{"formula": "YB", "sg": "No. 166", "xc": "r²SCAN", "net magnetic moment μ [μ_B/atom]": 0.00}
{"formula": "InZn2AgS4", "sg": "No. 82", "xc": "r²SCAN", "net magnetic moment μ [μ_B/atom]": 0.00}
{"formula": "ZrAg2K2Se4", "sg": "No. 21", "xc": "r2SCAN+rVV10", "net magnetic moment μ [μ_B/atom]": 0.00}
{"formula": "Cu8Sn3GeS12", "sg": "P1", "xc": "B3LYP", "net magnetic moment μ [μ_B/atom]": 0.00}
{"formula": "BaMg3Cd8Te12", "sg": "P1", "xc": "HSEsol", "net magnetic moment μ [μ_B/atom]": 0.00}
{"formula": "Li2Mn2P3O12", "sg": "No. 14", "xc": "r2SCAN+U", "remark": "the magnetic order is undecided", "net magnetic moment μ [μ_B/atom]": 0.00}
{"formula": "FeAl2O4", "sg": "I41/amd", "xc": "r2SCANh", "net magnetic moment μ [μ_B/atom]": 0.00}
{"formula": "BiVO4", "sg": "Pbcn", "xc": "r2SCAN+rVV10", "net magnetic moment μ [μ_B/atom]": 0.00}
{"formula": "CdRb4Cl6", "sg": "No. 167", "xc": "r2SCAN+rVV10", "net magnetic moment μ [μ_B/atom]": 0.00}
{"formula": "1T'-TaTe2", "sg": "No. 12", "xc": "vdW-DF-cx", "net magnetic moment μ [μ_B/atom]": 0.00}
{"formula": "Cs6PdSn2", "sg": "R-3m", "xc": "r²SCAN", "net magnetic moment μ [μ_B/atom]": 0.00}
{"formula": "In2Te2S", "sg": "Imm2", "xc": "r²SCAN", "net magnetic moment μ [μ_B/atom]": 0.00}
{"formula": "Ca4LiB3N6", "sg": "No. 229", "xc": "r²SCAN", "net magnetic moment μ [μ_B/atom]": 0.00}
{"formula": "beta-NbH", "xc": "r²SCAN", "net magnetic moment μ [μ_B/atom]": 0.00}
{"formula": "Al2CdO4", "sg": "No. 148", "xc": "r²SCAN", "net magnetic moment μ [μ_B/atom]": 0.00}
{"formula": "Zn3Sr2", "sg": "No. 71", "xc": "r²SCAN", "net magnetic moment μ [μ_B/atom]": 0.00}
{"formula": "Ta6Mg4O19", "sg": "No. 197", "xc": "r2SCAN+rVV10", "net magnetic moment μ [μ_B/atom]": 0.00}
{"formula": "Au2TlSb2", "sg": "C2/m", "xc": "r2SCAN+rVV10", "net magnetic moment μ [μ_B/atom]": 0.00}
{"formula": "V7Si", "sg": "I4/mmm", "xc": "r²SCAN", "net magnetic moment μ [μ_B/atom]": 0.00}
{"formula": "Pt5LaGe2", "sg": "No. 71", "xc": "r²SCAN", "net magnetic moment μ [μ_B/atom]": 0.00}
{"formula": "MgTi2O4", "sg": "R3m", "xc": "r²SCAN", "net magnetic moment μ [μ_B/atom]": 0.00}
{"formula": "Cu9Mn3Ce2P7", "sg": "No. 174", "xc": "r²SCAN", "remark": "the magnetic order is undecided", "net magnetic moment μ [μ_B/atom]": 0.00}
{"formula": "WNbO5", "sg": "No. 2", "xc": "HSEsol", "net magnetic moment μ [μ_B/atom]": 0.00}
{"formula": "CaSb2", "sg": "P21/m", "xc": "r2SCAN+rVV10", "net magnetic moment μ [μ_B/atom]": 0.00}